Calculated properties

MnAlGe (I4/mmm, No. 139) was studied in r2SCAN meta-GGA, where its density equals 5.44 g/cm³, its energy above competing phases equals 126 meV/atom, its cohesive energy equals 3.66 eV/atom and its states at Fermi level equals 0.51 per eV per atom. Measurements on MnAlGe (tetragonal, P4/nmm) find a density of 5.65 g/cm³.

CuMn₄Ge₃O₁₂ (P1, No. 1) was studied in r2SCAN meta-GGA, where its density equals 5.66 g/cm³, its energy above competing phases equals 67 meV/atom, its cohesive energy equals 4.92 eV/atom and its states at Fermi level equals 0.28 per eV per atom.

ScNiGa (Pnma, No. 62) was studied in DFT (PBE), where its density equals 6.04 g/cm³, its energy above competing phases equals -34 meV/atom, its cohesive energy equals 4.50 eV/atom and its states at Fermi level equals 0.61 per eV per atom.

Cs₂AsBrCl₄ (Cm, No. 8) was studied in r2SCAN+rVV10, where its density equals 3.40 g/cm³, its energy above competing phases equals 40 meV/atom and its cohesive energy equals 3.01 eV/atom.

Within r2SCAN+rVV10, Pr₅Th₃S₆ (R3̄m, No. 166) is found to have a density of 7.10 g/cm³, an energy above competing phases of 161 meV/atom and a states at Fermi level of 0.93 per eV per atom.

Within r2SCAN meta-GGA, RbCuSe (P4/nmm, No. 129) is found to have a density of 5.08 g/cm³, an energy above competing phases of 140 meV/atom and a cohesive energy of 3.08 eV/atom.

Na3AsF6 (C2/m) was studied in r2SCAN meta-GGA, where its density equals 3.00 g/cm³, its energy above competing phases equals 31 meV/atom and its cohesive energy equals 3.80 eV/atom.

Within r2SCAN+U, Cs3CoO3(O2) (Immm) is found to have a density of 4.18 g/cm³ and an energy above competing phases of 218 meV/atom.